Simulation summary

Within DFT-r2SCAN, trigonal CaAcOsO6 (P312, No. 149) is found to have a mean atoms-in-molecules (AIM) charge on Ca of 1.58 e, a mean atoms-in-molecules (AIM) charge on Ac of 2.39 e, a mean atoms-in-molecules (AIM) charge on Os of 2.79 e and a mean atoms-in-molecules (AIM) charge on O of -1.13 e.

monoclinic Ni2Rh (C2/c, No. 15) was studied in DFT-r2SCAN, where its mean atoms-in-molecules (AIM) charge on Ni equals 0.13 e and its mean atoms-in-molecules (AIM) charge on Rh equals -0.26 e.

monoclinic Ca3NpPu2N6 (C2/m, No. 12) was studied in DFT-r2SCAN, where its mean atoms-in-molecules (AIM) charge on Ca equals 1.45 e, its mean atoms-in-molecules (AIM) charge on Np equals 2.12 e, its mean atoms-in-molecules (AIM) charge on Pu equals 1.92 e and its mean atoms-in-molecules (AIM) charge on N equals -1.72 e.

LaSc2 (C2/m) was studied in DFT-r2SCAN, where its mean atoms-in-molecules (AIM) charge on La equals -0.01 e and its mean atoms-in-molecules (AIM) charge on Sc equals 0.09 e.

Within DFT-r2SCAN, monoclinic Fe3CoP4 (Pm, No. 6) is found to have a mean atoms-in-molecules (AIM) charge on Fe of 0.41 e, a mean atoms-in-molecules (AIM) charge on Co of 0.22 e and a mean atoms-in-molecules (AIM) charge on P of -0.36 e.

monoclinic Ca2NiGa3 (Cm, No. 8) was studied in DFT-r2SCAN, where its mean atoms-in-molecules (AIM) charge on Ca equals 1.35 e, its mean atoms-in-molecules (AIM) charge on Ni equals -0.82 e and its mean atoms-in-molecules (AIM) charge on Ga equals -0.62 e.

cubic molybdenum trifluoride (Pm-3m, No. 221) was studied in r2SCAN+U, where its mean atoms-in-molecules (AIM) charge on Mo equals 2.25 e and its mean atoms-in-molecules (AIM) charge on F equals -0.75 e.

Within DFT-r2SCAN, Sc5Al3 (I4/mmm) is found to have a mean atoms-in-molecules (AIM) charge on Sc of 1.07 e and a mean atoms-in-molecules (AIM) charge on Al of -1.79 e.

Within r2SCAN+rVV10, Bi2Sn3S6 (C2/m) is found to have a mean atoms-in-molecules (AIM) charge on Bi of 1.32 e, a mean atoms-in-molecules (AIM) charge on Sn of 1.08 e and a mean atoms-in-molecules (AIM) charge on S of -0.98 e.

Within r2SCAN+rVV10, C2H10Cl4CuN2 (P21/c) is found to have a mean atoms-in-molecules (AIM) charge on N of -1.14 e, a mean atoms-in-molecules (AIM) charge on H of 0.33 e, a mean atoms-in-molecules (AIM) charge on Cu of 1.00 e, a mean atoms-in-molecules (AIM) charge on C of 0.29 e and a mean atoms-in-molecules (AIM) charge on Cl of -0.65 e.

tetragonal MgHfPt2 (P4/mmm, No. 123) was studied in DFT-r2SCAN, where its mean atoms-in-molecules (AIM) charge on Mg equals 1.61 e, its mean atoms-in-molecules (AIM) charge on Hf equals 1.91 e and its mean atoms-in-molecules (AIM) charge on Pt equals -1.76 e.

Within DFT-r2SCAN, tetragonal SrCaLa2Co (P4/mmm, No. 123) is found to have a mean atoms-in-molecules (AIM) charge on Sr of 1.08 e, a mean atoms-in-molecules (AIM) charge on Ca of 0.05 e, a mean atoms-in-molecules (AIM) charge on La of 0.33 e and a mean atoms-in-molecules (AIM) charge on Co of -1.79 e.

Cd4BeS5 (I-4) was studied in DFT-r2SCAN, where its mean atoms-in-molecules (AIM) charge on Cd equals 0.93 e, its mean atoms-in-molecules (AIM) charge on Be equals 1.68 e and its mean atoms-in-molecules (AIM) charge on S equals -1.08 e.

Sr3OsN3 (P63/m) was studied in DFT-r2SCAN, where its mean atoms-in-molecules (AIM) charge on Sr equals 1.38 e, its mean atoms-in-molecules (AIM) charge on Os equals 0.68 e and its mean atoms-in-molecules (AIM) charge on N equals -1.53 e.

monoclinic SrAl2Br8 (P2/c, No. 13) was studied in r2SCAN+rVV10, where its mean atoms-in-molecules (AIM) charge on Sr equals 1.62 e, its mean atoms-in-molecules (AIM) charge on Al equals 2.36 e and its mean atoms-in-molecules (AIM) charge on Br equals -0.79 e.

orthorhombic Y6NiIr5 (Cmmm, No. 65) was studied in DFT-r2SCAN, where its mean atoms-in-molecules (AIM) charge on Y equals 1.67 e, its mean atoms-in-molecules (AIM) charge on Ni equals -1.00 e and its mean atoms-in-molecules (AIM) charge on Ir equals -1.80 e.

orthorhombic Al2TeO6 (Pnnm, No. 58) was studied in DFT-r2SCAN, where its mean atoms-in-molecules (AIM) charge on Al equals 2.60 e, its mean atoms-in-molecules (AIM) charge on Te equals 3.47 e and its mean atoms-in-molecules (AIM) charge on O equals -1.44 e.

Within DFT-r2SCAN, orthorhombic Ca2SnS3 (Immm, No. 71) is found to have a mean atoms-in-molecules (AIM) charge on Ca of 1.52 e, a mean atoms-in-molecules (AIM) charge on Sn of 1.06 e and a mean atoms-in-molecules (AIM) charge on S of -1.37 e.

Within DFT-r2SCAN, tetragonal Sr2Ga7Sn (P-4m2, No. 115) is found to have a mean atoms-in-molecules (AIM) charge on Sr of 1.40 e, a mean atoms-in-molecules (AIM) charge on Ga of -0.36 e and a mean atoms-in-molecules (AIM) charge on Sn of -0.31 e.

Within DFT-r2SCAN, tetragonal Co4AuAl5 (P4/mmm, No. 123) is found to have a mean atoms-in-molecules (AIM) charge on Co of -2.09 e, a mean atoms-in-molecules (AIM) charge on Au of -1.34 e and a mean atoms-in-molecules (AIM) charge on Al of 1.94 e.

Within DFT-r2SCAN, orthorhombic Sc3Zr (Imm2, No. 44) is found to have a mean atoms-in-molecules (AIM) charge on Sc of 0.83 e and a mean atoms-in-molecules (AIM) charge on Zr of -2.49 e.

Within r2SCAN+rVV10, rhombohedral Ga7Te10 (R32, No. 155) is found to have a mean atoms-in-molecules (AIM) charge on Ga of 0.65 e and a mean atoms-in-molecules (AIM) charge on Te of -0.46 e.

Within DFT-r2SCAN, orthorhombic Sr3Au4Ga4 (Immm, No. 71) is found to have a mean atoms-in-molecules (AIM) charge on Sr of 1.43 e, a mean atoms-in-molecules (AIM) charge on Au of -1.21 e and a mean atoms-in-molecules (AIM) charge on Ga of 0.13 e.

Within DFT-r2SCAN, CaCu6Sb2 (P4/mmm) is found to have a mean atoms-in-molecules (AIM) charge on Ca of 1.44 e, a mean atoms-in-molecules (AIM) charge on Cu of -0.01 e and a mean atoms-in-molecules (AIM) charge on Sb of -0.68 e.

Ni2PtAu (Pmmm) was studied in DFT-r2SCAN, where its mean atoms-in-molecules (AIM) charge on Ni equals 0.39 e, its mean atoms-in-molecules (AIM) charge on Pt equals -0.45 e and its mean atoms-in-molecules (AIM) charge on Au equals -0.33 e.

monoclinic Y5Sc (Cm, No. 8) was studied in DFT-r2SCAN, where its mean atoms-in-molecules (AIM) charge on Y equals 0.17 e and its mean atoms-in-molecules (AIM) charge on Sc equals -0.36 e.

monoclinic CaMnO2Cl (C2/m, No. 12) was studied in r2SCAN+U, where its mean atoms-in-molecules (AIM) charge on Ca equals 1.61 e, its mean atoms-in-molecules (AIM) charge on Mn equals 1.78 e, its mean atoms-in-molecules (AIM) charge on O equals -1.28 e and its mean atoms-in-molecules (AIM) charge on Cl equals -0.83 e.

orthorhombic Sr2Mn2O4Se (Pnma, No. 62) was studied in DFT-r2SCAN, where its mean atoms-in-molecules (AIM) charge on Sr equals 1.60 e, its mean atoms-in-molecules (AIM) charge on Mn equals 1.63 e, its mean atoms-in-molecules (AIM) charge on O equals -1.28 e and its mean atoms-in-molecules (AIM) charge on Se equals -1.34 e.

Within DFT-r2SCAN, monoclinic Pa3Cu2Si4 (C2/m, No. 12) is found to have a mean atoms-in-molecules (AIM) charge on Pa of 1.57 e, a mean atoms-in-molecules (AIM) charge on Cu of -0.83 e and a mean atoms-in-molecules (AIM) charge on Si of -0.76 e.

orthorhombic Ca7Pt2Au2 (Imm2, No. 44) was studied in DFT-r2SCAN, where its mean atoms-in-molecules (AIM) charge on Ca equals 1.30 e, its mean atoms-in-molecules (AIM) charge on Pt equals -2.56 e and its mean atoms-in-molecules (AIM) charge on Au equals -1.98 e.

Within r2SCAN+rVV10, monoclinic Ba2Sn2S5 (C2/m, No. 12) is found to have a mean atoms-in-molecules (AIM) charge on Ba of 1.52 e, a mean atoms-in-molecules (AIM) charge on Sn of 1.27 e and a mean atoms-in-molecules (AIM) charge on S of -1.11 e.

orthorhombic Zr2NiPt (Amm2, No. 38) was studied in DFT-r2SCAN, where its mean atoms-in-molecules (AIM) charge on Zr equals 1.63 e, its mean atoms-in-molecules (AIM) charge on Ni equals -1.26 e and its mean atoms-in-molecules (AIM) charge on Pt equals -2.00 e.